Calculated properties

ωB97X-D3(BJ) gives gaseous Ge(NH2)2 (name: diamidogermanium) a net Hirshfeld charge on the Ge atom of 0.24 e and a partial charge carried by each NH₂ moiety in the Hirshfeld scheme of -0.12 e.
ωB97X-D3(BJ) gives gaseous GeCl3(Me-amd)⁺ (doublet, cation of: trichloro(N,N'-dimethylacetamidinato)germane) a net Hirshfeld charge on the Ge atom of 0.48 e, a partial charge per Cl atom (Hirshfeld) of -0.06 e, a Hirshfeld charge on the N,N'-dimethylacetamidinato ligand of 0.70 e, a Hirshfeld Nα − Nβ for the Ge atom of 0.02, an integrated spin density on each Cl atom (Hirshfeld partitioning) of 0.00 and a Hirshfeld spin population on the N,N'-dimethylacetamidinato ligand of 0.98.
ωB97X-D3(BJ) gives gaseous GeH2F2⁻ (doublet, anion of: difluorogermane) a net Hirshfeld charge on the Ge atom of 0.06 e, a partial charge per H atom (Hirshfeld) of -0.12 e, a partial charge per F atom (Hirshfeld) of -0.41 e, a Hirshfeld Nα − Nβ for the Ge atom of 0.69, an integrated spin density on each H atom (Hirshfeld partitioning) of 0.04 and an integrated spin density on each F atom (Hirshfeld partitioning) of 0.11.
ωB97X-D3(BJ) gives gaseous GeH(vinyl)⁺ (doublet, rearranged, cation of: hydrido(vinyl)germanium) a net Hirshfeld charge on the Ge atom of 0.68 e and a Hirshfeld Nα − Nβ for the Ge atom of 0.61.
ωB97X-D3(BJ) gives gaseous GeBr2I⁻ (singlet, anion of: dibromoiodogermyl radical) a net Hirshfeld charge on the Ge atom of 0.04 e, a partial charge per Br atom (Hirshfeld) of -0.34 e and a net Hirshfeld charge on the I atom of -0.35 e.
ωB97X-D3(BJ) gives gaseous GeHI3 (name: triiodogermane) a net Hirshfeld charge on the Ge atom of 0.24 e, a net Hirshfeld charge on the H atom of -0.03 e and a partial charge per I atom (Hirshfeld) of -0.07 e.
ωB97X-D3(BJ) predicts that gaseous GeCl2(OMe)⁻ (singlet, anion of: dichloro(methoxo)germanium) has a net Hirshfeld charge on the Ge atom of 0.11 e, a partial charge per Cl atom (Hirshfeld) of -0.37 e and a Hirshfeld charge on the methoxy ligand of -0.36 e.
ωB97X-D3(BJ) predicts that gaseous GeCl3(OPh)⁺ (doublet, cation of: trichloro(phenoxy)germane) has a net Hirshfeld charge on the Ge atom of 0.52 e, a least positive chlorine partial atomic charge (Hirshfeld) of -0.04 e, a maximum Hirshfeld atomic charge q_max(Cl) of -0.02 e, a Hirshfeld charge on the phenoxo ligand of 0.59 e, a Hirshfeld Nα − Nβ for the Ge atom of 0.01 and an integrated spin density on each Cl atom (Hirshfeld partitioning) of 0.00.
ωB97X-D3(BJ) predicts that gaseous GeBr4 (name: germanium tetrabromide) has a net Hirshfeld charge on the Ge atom of 0.32 e and a partial charge per Br atom (Hirshfeld) of -0.08 e.
ωB97X-D3(BJ) gives gaseous GeMe3(OH)⁺ (doublet, cation of: hydroxytrimethylgermane) a net Hirshfeld charge on the Ge atom of 0.60 e, a minimum Hirshfeld partial charge on any one CH3 ligand of 0.09 e, a Hirshfeld charge per methyl ligand (most positive value) of 0.30 e, a sum of Hirshfeld atomic charges over the OH ligand of -0.07 e, a Hirshfeld Nα − Nβ for the Ge atom of 0.14 and a lowest Hirshfeld ligand spin population ρs(CH3) of 0.05.
ωB97X-D3(BJ) predicts that gaseous GeH4⁺ (doublet, rearranged, cation of: germane) has a net Hirshfeld charge on the Ge atom of 0.68 e, a least positive hydrogen partial atomic charge (Hirshfeld) of 0.04 e, a maximum Hirshfeld atomic charge q_max(H) of 0.12 e, a Hirshfeld Nα − Nβ for the Ge atom of 0.78, a lowest Hirshfeld spin population among the hydrogen atoms of 0.02 and a maximum Hirshfeld net spin (α − β) at any one hydrogen centre of 0.09.
ωB97X-D3(BJ) predicts that gaseous GeH2(NMe2) (name: (dimethylamido)dihydridogermanium) has a net Hirshfeld charge on the Ge atom of 0.21 e, a Hirshfeld partial charge of each terminal H ligand at the Ge center of -0.06 e, a net Hirshfeld charge on the dimethylamide ligand of -0.08 e, a Hirshfeld Nα − Nβ for the Ge atom of 0.64, a Hirshfeld spin population per terminal H on the central Ge of 0.07 and a Hirshfeld spin pop. on NMe2 of 0.23.
ωB97X-D3(BJ) gives gaseous GeH2F⁻ (singlet, anion of: fluorogermyl radical) a net Hirshfeld charge on the Ge atom of -0.26 e, a partial charge per H atom (Hirshfeld) of -0.18 e and a net Hirshfeld charge on the F atom of -0.39 e.
ωB97X-D3(BJ) gives gaseous GeH(NMe2) (name: (dimethylamido)hydridogermanium) a net Hirshfeld charge on the Ge atom of 0.19 e, a Hirshfeld (stockholder) charge of the terminal H directly attached to the central Ge of -0.11 e and a net Hirshfeld charge on the dimethylamide ligand of -0.09 e.
ωB97X-D3(BJ) predicts that gaseous GeHMe⁺ (doublet, cation of: hydrido(methyl)germanium) has a net Hirshfeld charge on the Ge atom of 0.79 e, a Hirshfeld (stockholder) charge of the terminal H directly attached to the central Ge of 0.04 e, a Hirshfeld charge of the methyl ligand of 0.17 e, a Hirshfeld Nα − Nβ for the Ge atom of 0.72, a Hirshfeld spin density on the terminal H of the central Ge atom of 0.11 and a Hirshfeld spin population of the methyl group of 0.17.
ωB97X-D3(BJ) gives gaseous Ge(tBu)Cl3⁻ (doublet, anion of: (tert-butyl)trichlorogermane) a net Hirshfeld charge on the Ge atom of 0.25 e, a Hirshfeld partial charge of the t-Bu group of -0.27 e, a least positive chlorine partial atomic charge (Hirshfeld) of -0.36 e, a maximum Hirshfeld atomic charge q_max(Cl) of -0.26 e, a Hirshfeld Nα − Nβ for the Ge atom of 0.45 and a Hirshfeld spin population on the tert-butyl ligand of 0.09.